DFT results

* gas-phase reaction La(NiPr2)3 → LaH(NiPr2)2 + iPrN=CMe2: transition-state theory on r²SCAN-D4//PBE0-D3(BJ) (remark: not checked against measurements; the saddle lies below the separated products) log10 of the high-pressure-limit unimolecular rate constant k∞ in s⁻¹ at 200 °C 1.0, log10 of the high-pressure-limit unimolecular rate constant k∞ in s⁻¹ at 300 °C 4.6, log10 of the high-pressure-limit unimolecular rate constant k∞ in s⁻¹ at 400 °C 6.1
* gas-phase reaction SbH2(NMe2) → SbH + HNMe2: transition-state theory on r²SCAN-D4//PBE0-D3(BJ) (remark: not checked against measurements; the products need a change of spin) log10 of the high-pressure-limit unimolecular rate constant k∞ in s⁻¹ at 200 °C -3.8, log10 of the high-pressure-limit unimolecular rate constant k∞ in s⁻¹ at 300 °C -0.8, log10 of the high-pressure-limit unimolecular rate constant k∞ in s⁻¹ at 400 °C 1.2
* gas-phase reaction W(OEt)5 → W(OH)(OEt)4 + C2H4: transition-state theory on ωB97M-V (remark: not checked against measurements) log10 of the high-pressure-limit unimolecular rate constant k∞ in s⁻¹ at 200 °C -13.1, log10 of the high-pressure-limit unimolecular rate constant k∞ in s⁻¹ at 300 °C -8.4, log10 of the high-pressure-limit unimolecular rate constant k∞ in s⁻¹ at 400 °C -5.2
* gas-phase reaction Si(NEtMe)(OMe)3 → Si(NHMe)(OMe)3 + C2H4: transition-state theory on CCSD(T)//PBE0-D3(BJ) (remark: not checked against measurements) log10 of the high-pressure-limit unimolecular rate constant k∞ in s⁻¹ at 200 °C -19.0, log10 of the high-pressure-limit unimolecular rate constant k∞ in s⁻¹ at 300 °C -13.3, log10 of the high-pressure-limit unimolecular rate constant k∞ in s⁻¹ at 400 °C -9.3
* the gas-phase reaction Ge(nPr)4 → GeH(nPr)3 + propene: transition-state theory on r²SCAN-D4//PBE0-D3(BJ) (remark: not checked against measurements) log10 of the high-pressure-limit unimolecular rate constant k∞ in s⁻¹ at 200 °C -24.2, log10 of the high-pressure-limit unimolecular rate constant k∞ in s⁻¹ at 300 °C -17.5, log10 of the high-pressure-limit unimolecular rate constant k∞ in s⁻¹ at 400 °C -12.8
* gas-phase reaction Si(OMe)4 → SiH(OMe)3 + HCHO: transition-state theory on r²SCAN-D4//PBE0-D3(BJ) (remark: not checked against measurements) log10 of the high-pressure-limit unimolecular rate constant k∞ in s⁻¹ at 200 °C -21.1, log10 of the high-pressure-limit unimolecular rate constant k∞ in s⁻¹ at 300 °C -15.0, log10 of the high-pressure-limit unimolecular rate constant k∞ in s⁻¹ at 400 °C -10.8
* gas-phase reaction SiH3(NSi2H6) → SiH(NSi2H6) + H2, NSi2H6: disilylamido: transition-state theory on ωB97M(2)//PBE0-D3(BJ) (remark: not checked against measurements) log10 of the high-pressure-limit unimolecular rate constant k∞ in s⁻¹ at 200 °C -15.6, log10 of the high-pressure-limit unimolecular rate constant k∞ in s⁻¹ at 300 °C -10.4, log10 of the high-pressure-limit unimolecular rate constant k∞ in s⁻¹ at 400 °C -6.7
* gas-phase reaction ZrCp(NMe2)3 → ZrCpH(NMe2)2 + MeN=CH2: transition-state theory on CCSD(T)//PBE0-D3(BJ) (remark: not checked against measurements) log10 of the high-pressure-limit unimolecular rate constant k∞ in s⁻¹ at 200 °C -7.8, log10 of the high-pressure-limit unimolecular rate constant k∞ in s⁻¹ at 300 °C -4.2, log10 of the high-pressure-limit unimolecular rate constant k∞ in s⁻¹ at 400 °C -1.7